| formula | symmetry | functional | result |
|---|---|---|---|
| 1T-Sc2CCl2 | - | HSEsol | calculated bandgap energy 1.60 eV |
| AlScYN3 | P3m1, #156 | DFT (PBE) | wavenumber of the lowest-lying optical phonon at the Brillouin zone centre (negative if imaginary) 139.3 cm⁻¹; ⟨ε∞⟩ 9.414 |